Computed values

crystal & space group & functional & power conversion efficiency (PCE) under sunlight [%] & solar cell fill factor in sunlight [%] & short-circuit responsivity under the solar spectrum [mA/W] & V_oc under sunlight [V] \\
\hline
chalcopyrite cadmium tin phosphide & I-42d & a photovoltaic cell's simulation (drift-diffusion, with HSE06's gap and AMSET on r2SCAN's bands) & 16.2 & 74 & 384 & 0.57 \\
SbSe2 & C2/m & a photovoltaic cell's simulation (drift-diffusion, with HSE06's gap and AMSET on r2SCAN's bands) & 11.5 & 70 & 335 & 0.49 \\